First-principles data

r2SCAN + SOC gives C7H20Cl3CoN4O5 [Pc] a valence spin splitting of 2 meV and a conduction spin splitting of 0.00 meV.